Computed values

When Y7Cu16TaO32 (C2) is calculated with r2SCANh, the calculated electronic band gap is 1.21 eV.

When trigonal CsSc$_6$Te$_8$ (P$\bar{3}$, #147) is calculated with r2SCAN, the calculated electronic band gap is 0.00 eV.